{"compound": "six-coordinate site of α-AlF3(01-12)", "system": "reaction Al(CH3CN)* + 3 F* → Al vacancy + AlF3(CH3CN)(g) at a top Al atom (originally bonded to 6 F), simulation cell with a 1.92 nm² cross-section parallel to the surface", "method": "rev-vdW-DF2//r2SCAN+rVV10", "remark": "not checked against measurements; a state may be metastable", "etch product desorption energy [eV]": 4.94}
{"compound": "gaseous Zr(allyl)Cl3", "system": "name: (allyl)trichlorozirconium", "method": "G0W0@ωB97X-D3(BJ)//ωB97X-D3(BJ)", "remark": "not checked against measurements", "binding energy of occupied level 7, counted from the highest, with levels of like energy grouped [eV]": 13.4, "binding energy of occupied level 8, counted from the highest, with levels of like energy grouped [eV]": 14.4, "binding energy of occupied level 9, counted from the highest, with levels of like energy grouped [eV]": 15.9, "binding energy of occupied level 10, counted from the highest, with levels of like energy grouped [eV]": 17.4, "binding energy of occupied level 11, counted from the highest, with levels of like energy grouped [eV]": 19.7, "binding energy of occupied level 12, counted from the highest, with levels of like energy grouped [eV]": 22.7}
{"compound": "IrAl", "space_group": "Pm-3m", "system": "(111) surface, 15.5 Å slab, with a stepped cut in a cell of 4.23 × 7.33 Å, for the Ir atom 1.49 Å below the outermost atom", "method": "r2SCAN meta-GGA", "remark": "r2SCAN probably overstates the clean faces' magnetism", "QTAIM charge (lower of the 2 different values it takes) [e]": -2.63, "Bader atomic charge (maximum of 2 unique values) [e]": -2.08, "shortest Ir-Al interatomic distance, lower of 2 distinct values [angstrom]": 2.493, "shortest Ir-Al interatomic distance, higher of 2 distinct values [angstrom]": 2.509, "minimum of the 2 distinct atomic moments [μ_B]": 0.01, "higher of the 2 distinct atomic magnetic moments [μ_B]": 0.07}
{"compound": "splitting of adsorbed SiH2I2 into adsorbed SiH2I and one iodine adatom on Si-terminated TaSi2(10-12) with silicon predeposited at an areal density of 11.8 atoms/nm²", "system": "1.53 nm² of surface per periodic cell", "method": "rev-vdW-DF2", "remark": "this method missed its lab check on clean surfaces' barriers", "Ea from the adsorbed reactant [eV]": 0.32, "reverse reaction barrier with respect to separately adsorbed products [eV]": 1.52, "saddle-point energy with respect to the gaseous reactant [eV]": -0.38}
{"compound": "hexagonal MoP (molybdenum phosphide)", "space_group": "P-6m2", "system": "Cr atom occupying a Mo lattice site, chemical potentials bounded by the elemental phases or spontaneous vacancy formation, competing compounds not considered", "method": "optB86b-vdW on r2SCAN geometries", "remark": "not checked against measurements", "defect formation energy of dissolved Cr, Mo-rich chemical potentials, bulk Cr reference [eV]": 0.54, "defect formation energy of dissolved Cr, P-rich chemical potentials, bulk Cr reference [eV]": -0.83}
{"compound": "CF2 adsorbed on fluorinated monoclinic ZrO2(001), with 7.5 bridging F per nm²", "system": "coverage 0.93 per nm², intact", "method": "HSE06-D3//r2SCAN+rVV10", "remark": "not checked against measurements", "adsorption energy E_ads (negative = exothermic) [eV]": -1.28}
{"compound": "wurtzite AlN with Zn on 16.7% of the cation sites and Hf on 16.7% of the cation sites", "system": "(0001) film at +2% biaxial strain, one quasi-random Al32Zn8Hf8N48 cell, lowest unconstrained path found for polarization reversal in 48 formula units", "method": "DFT (PBEsol)", "remark": "not checked against measurements", "ferroelectric switching barrier [meV per formula unit]": 62.3}
{"compound": "2H-MoS2 (space group P63/mmc) with Nb replacing 3.12% of the Mo atoms (5.8×10²⁰ cm⁻³)", "system": "layered bulk, periodic dopants (q = 0), undoped r2SCAN+rVV10 cell, w/o SOC", "method": "HSE06 on r2SCAN+rVV10 geometries", "remark": "this method missed its lab check", "m*h,opt [m0]": 0.773, "unscreened plasma energy ħω_p [eV]": 1.01}
{"compound": "[Zr(C6H5O7)(OH)2(H2O)2]⁻ in aqueous solution", "system": "capped octahedral, singlet, ligand bound by 1 alcohol O and 2 carboxyl O, protonated at carboxyl O; ligand, in any protonation state: citrate", "method": "ωB97M-V/SMD//B3LYP-D4 with no outer waters", "WBI for Zr–O (ligand alcohol donor)": 0.62, "lowest Zr–O(carboxyl) Wiberg bond index": 0.37, "largest Wiberg index of the Zr–O bonds to carboxyl donor atoms": 0.42, "minimum Zr–OH Wiberg bond order": 0.77, "Zr–OH Wiberg bond order (highest value)": 0.79, "lowest Zr–O(H2O) WBI": 0.29}
{"compound": "ZrSiO4", "space_group": "I41/amd", "system": "B on O's site", "method": "G0W0 from r2SCAN + r2SCAN relaxation energies", "remark": "the carriers may be the host's own; a charge may not be stable; the host's gap may be too narrow; not converged with the cell's size; not checked against measurements", "(2-/3-) charge transition level above the VBM [eV]": 6.23}
{"compound": "cubic LiF (lithium fluoride)", "space_group": "Fm-3m", "system": "decohesion between adjacent (210) planes, both surfaces Li–F terminated, initial interplanar distance 0.89 Å at the cleavage plane", "method": "r2SCAN meta-GGA", "remark": "on a k-mesh that may miss the band edges", "theoretical bandgap at a rigid opening displacement of 1.05 Å [eV]": 8.06, "theoretical bandgap at a rigid opening displacement of 1.4 Å [eV]": 7.47, "theoretical bandgap at a rigid opening displacement of 1.9 Å [eV]": 6.93, "theoretical bandgap at a rigid opening displacement of 2.6 Å [eV]": 6.57, "theoretical bandgap at a rigid opening displacement of 3.6 Å [eV]": 6.50}
{"compound": "ferroelectric o-phase (Pca21) HfO2 (001) layer between two grounded Mo (110) contacts", "system": "N = 8 cation planes, bcc Mo electrodes strained to the film lattice, abrupt monodomain model, P from the cubic (Fm-3m) fluorite reference, top interface modified by −1/2 O and +1/2 N per outermost cation, P toward the top interface", "method": "PBEsol on r2SCAN+rVV10 geometries", "remark": "the same calculation in HSE06 missed its lab check", "conduction-band offset from the electrode Fermi level (P away from the interface) [eV]": 1.54, "n-type Schottky barrier with polarisation pointing towards the interface [eV]": 1.31, "hole Schottky barrier height with polarization pointing away from the interface [eV]": 2.83, "p-type Schottky barrier with polarisation pointing towards the interface [eV]": 3.06}
{"compound": "adsorbate-free Re(0001) surface", "system": "ordered monolayer of the carboxylic acid C7H6O2 (R-COOH → RCOO* + ½ H2, R = phenyl), 3.81 molecules per square nanometre, with 2 in the computational cell", "method": "r2SCAN+rVV10 on rev-vdW-DF2 geometries", "remark": "not checked against measurements", "substrate work function before coating [eV]": 5.18}
{"compound": "H-covered Si0.25Ge0.75(001)-2×1, strained to the lattice of Si (−3.0%)", "system": "reaction H* + H* → H2(g) (recombinative desorption) at neighbouring atoms of two dimers in one row (Si-H and Si-H), calculated in a cell of 2.36 square nanometers", "method": "rev-vdW-DF2//r2SCAN+rVV10", "remark": "r2SCAN+rVV10 missed its lab check on barriers; one random arrangement of the alloy", "overall energy barrier including desorption (largest rise from any state to a subsequent one) [eV]": 2.27}
{"compound": "hydroxylated monoclinic HfO2(-111) surface (2.3 terminal OH/nm², 2.3 bridging OH/nm²)", "system": "C atom (bonded to 3 H and C; 1.9 Å above the adsorbate-free surface's top heavy atom; one of 7 alike) of intact adsorbed Hf(NEt2)4, surface coverage 0.57 nm⁻²", "method": "r2SCAN ΔSCF on r2SCAN+rVV10 geometries", "remark": "not checked against measurements; at best metastable, as a reacted form is lower", "core-level C 1s binding-energy shift (relative to C bonded to 3 H and C in gaseous Hf(NEt2)4) [eV]": -0.77, "initial-state part of the C 1s shift (relative to C bonded to 3 H and C in gaseous Hf(NEt2)4) [eV]": 0.27, "final-state (screening) part of the C 1s shift (relative to C bonded to 3 H and C in gaseous Hf(NEt2)4) [eV]": -1.04}
{"compound": "amorphous oxide with a metal composition of In:Ga:Zn = 10:1:1", "system": "H atom (neighbours In at 1.92 Å (which has 4 O), In at 1.97 Å (5 O); nearest O at 2.47 and 2.53 Å) at interstitial H (charge -1; as H on metal; nearest metals In at 1.9 Å, In at 2.0 Å, Zn at 2.5 Å, In at 3.0 Å and In at 3.6 Å)", "method": "HSE06 on r2SCAN geometries", "remark": "such values missed their lab check, which had only other elements; a learned potential made the glass; usually not the lowest form at this charge", "²H quadrupolar coupling constant (C_Q) [MHz]": 0.035, "asymmetry parameter of the nuclear quadrupole interaction": 0.67}
{"compound": "Bi on Ta's site in amorphous Ta75Si25", "system": "mean over sites", "method": "PBEsol on r2SCAN geometries", "remark": "not checked against measurements; a learned potential made the glass; only 2 sites gave a value; sites were chosen for an easy hop of the host's atom", "defect-pair binding energy with a neighbouring V_Ta (positive: attractive, negative: repulsive) [eV]": 0.64}
{"compound": "B-Ta2O5", "system": "Pd atom occupying a Ta lattice site", "method": "r2SCAN with HSE06 band edges", "remark": "less sure for a partly filled d or f shell; an unsure finite-size correction; the host's gap is unsure", "(3-/5-) charge transition level above the VBM [eV]": 4.28, "(3-/5-) charge transition level below the CBM [eV]": 0.46}
{"compound": "gas-phase dissociation MgCl(NEtMe)⁺ → MgCl⁺ + NEtMe", "method": "ωB97M-V//ωB97X-D3(BJ)", "remark": "not checked against measurements", "E_diss at 0 K [eV]": 3.13}
{"compound": "the aqueous cleavage of the Si-Si bond of SiH(SiH3)F-SiH3 (a cluster model of silicon) by NH2O⁻", "system": "3 further explicit waters, etchant at 1 mol/L, associative path", "method": "LC-ωPBE-D3(BJ)/SMD//B3LYP-D4", "remark": "this method missed its lab check", "Gibbs free energy barrier at 25 °C (largest rise from the reactants or any preceding minimum) [kJ mol⁻¹]": 73.5, "lg(k/s⁻¹) per bond from Eyring theory at 25 °C and c(etchant) = 1 mol/L": -0.1}
{"compound": "the gas-phase dissociative ionization e⁻ + W(CO)4(py) → W(CO)3(py)⁺ + CO + 2 e⁻", "system": "py: pyridine", "method": "ωB97M-V//ωB97X-D3(BJ)", "remark": "not checked against measurements; far from the other functionals", "thermochemical reaction threshold ΔE(0 K) [eV]": 8.27}
{"compound": "Cl-Si(100) surface (2×1, 1 Cl on each dimer atom)", "system": "etch step ClF3(g) → ClF (near the surface, with no covalent bond to it) + F (held as an anion, near the surface but with no covalent bond to it) + F (on the site's own Si), with the surface's Si-Si parted (the first reaction of ClF3 near the Si-Si dimer bond of (*Si)2(*SiCl)SiCl), computational cell spanning 1.18 nm² in the surface plane", "method": "r2SCAN+rVV10", "zero-point energy correction to the barrier relative to the adsorbed reactant [eV]": -0.04, "ZPE correction to ETS (referenced to the separated reactants) [eV]": -0.02, "ZPE correction to the reactant adsorption energy [eV]": 0.01}
{"compound": "a-InGaZnO4 at a low density of 5.53 g/cm³", "system": "metal with the most spin at an O vacancy holding one H (charge 0; with one electron trapped on metals)", "method": "HSE06 on r2SCAN geometries", "remark": "not checked against measurements; a learned potential made the glass; this method's Ga and In couplings were 30 to 70% too small in two measured radicals; the isotropic part lacks core polarization; such forms are almost never the stable ones; some sites may ionize in a larger cell; some sites aren't minima in HSE06", "average ⁶⁹Ga A_iso over 4 sites where that is Ga [MHz]": 2178, "lowest isotropic hyperfine constant a_iso for ⁶⁹Ga of 4 sites where that is Ga [MHz]": 1380, "max. A_iso(⁶⁹Ga) of 4 sites where that is Ga [MHz]": 3327, "⁶⁹Ga isotropic hyperfine constant a_iso, 1σ over 4 sites where that metal is Ga [MHz]": 920}
{"compound": "wurtzite GaN", "system": "missing Ga atom paired with an O atom occupying a N lattice site, total magnetization (μB): 1 for q = +1, 2 for q = 0", "method": "r2SCAN meta-GGA", "remark": "the spin is unsure; may be a broken-symmetry spin state; such barriers missed their lab check, and real ones can be far lower", "Eb,n (classical, CC diagram, q = +1 before capture) [eV]": 2.32, "Marcus barrier height for electron trapping at the defect with charge +1 [eV]": 2.32, "ΔEb for hole capture, q = 0 (classical, from potential energy curves along the configuration coordinate) [eV]": 0.01, "Marcus barrier for hole capture in charge state 0 [eV]": 0.01}
{"compound": "(10-14) surface of MgCl2", "system": "reaction Mg* + 2 Cl* + 2 CH3SH(g) → Mg vacancy + Mg(SCH3)2(g) + 2 HCl(g) at a top Mg atom (originally bonded to 5 Cl), simulation cell with a 1.56 nm² cross-section parallel to the surface", "method": "ωB97M-V//r2SCAN+rVV10", "remark": "r2SCAN+rVV10 missed its lab check on which materials etch", "ΔE_rxn per atom removed (overall reaction) [eV]": 5.22}
{"compound": "the reaction Co(tmeda)Cl2* → CoCl2* + tmeda* on Si-terminated CoSi2(111) precovered with 2.7 N(CH3)2 per nm²", "system": "1.49 nm² cell, tmeda: tetramethylethylenediamine", "method": "RPBE//rev-vdW-DF2", "remark": "the clean surface was searched harder than the layer; DFT didn't follow the whole path; it binds differently on the clean surface; further bonds break past the saddle; the top lies below the separated reactants or products", "transition-state destabilisation relative to the clean surface, both energies referenced to the gas (positive = less stable) [eV]": 0.68}
{"compound": "SiH2Cl2* dissociation into SiHCl2* and H* on the Si-terminated (112) surface of tetragonal WSi2 with 18.5 preadsorbed W atoms per nm²", "system": "1.24 nm² of surface per periodic cell", "method": "optB88-vdW//rev-vdW-DF2", "remark": "the same calculation in rev-vdW-DF2 missed its lab check on clean surfaces' barriers; the surface itself rearranges; an adsorbed state may be short-lived; it may split as it lands; the layer is metastable; only an estimate, as no saddle converged; a reactant or product has no intact minimum; further bonds break past the saddle", "Ea from the adsorbed reactant [eV]": 0.12}
{"compound": "anatase TiO2", "space_group": "I41/amd", "system": "Cr on Ti's site, charge +1, spin 1/2, about Cs symmetry, nucleus: Cr with 6 O at 1.63 to 2.07 Å, part of the defect and with the most spin", "method": "DD-PBE0 on HSE06 geometries", "remark": "not checked against measurements", "⁵³Cr quadrupolar coupling constant CQ [MHz]": -11.5}
{"compound": "isolated-molecule (gas-phase) reaction Ti(N(CH3)2)4 + H2O2 → Ti(N(CH3)2)3(OOH) + HN(CH3)2", "method": "r2SCAN-D4//ωB97X-D3(BJ)", "remark": "the same calculation in ωB97M-V missed its lab check on activation energies; part of the path wasn't followed, so the barrier may be higher", "Δ‡H at 298 K (singlet PES, referenced to separated reactants) [kJ mol⁻¹]": -37.1}
{"compound": "AlSb", "space_group": "F-43m", "system": "O on Sb's site at the Sb core of the 90° Shockley partial, Burgers vector 1/6⟨112⟩, line along ⟨110⟩, glide plane (111), core structure: glide set, with the double-period reconstruction, one defect per 17.5 Å of line", "method": "HSE06 on r2SCAN geometries", "remark": "not checked against measurements", "most stable charge state at the dislocation core with the Fermi level at mid-gap [e]": -1, "thermodynamically stable defect charge state in bulk, midgap Fermi level [e]": -1, "charge transition level ε(+1/-1) in the bulk, relative to the VBM [eV]": 0.74}
{"compound": "polar orthorhombic (Pca21) HfO2 with Sr on 3.12% of the cation sites and Ta on 6.25% of the cation sites", "system": "stress-free, one quasi-random Hf29Ta2SrO64 cell, uniform polarization reversal with the polar and spacer layers swapping roles", "method": "r2SCAN+rVV10", "mean anion displacement relative to the cations [angstrom]": 0.574, "anion effective charge Z_eff averaged over its displacement [e]": -1.95}
{"compound": "reaction Ru(cymene)(chd)* + O* → Ru(cyclo[CH2CHCHCHCHCH])(cymene)* + OH* on Ru(10-15) precovered with 5.9 O per nm²", "system": "1.69 nm² cell, chd: 1,3-cyclohexadiene, cymene: p-cymene", "method": "RPBE//rev-vdW-DF2", "remark": "the layer rearranges into a higher form than its reference, and a lower one may exist; an adsorbate's ring lies on the surface, and has nearly left its metal; an adsorbed state may be short-lived; it may split as it lands; the barrier may be far too high, as the path may not begin at the reactant's lowest pose; the search may have missed a lower arrangement of the layer", "Ea relative to separately adsorbed reactants [eV]": 1.75}